We ran r2SCAN on RbKSe5 (010) (Cm) (12.6 Å film) and found that its theoretical minimum direct band gap is 1.062 eV.

We ran GAM on the (110) surface of orthorhombic PtSi (Pnma) (6.1 Å film) (remark: doubtful: it includes the strain energy of another functional's geometry) and found that its surface formation energy is 1.35 J/m².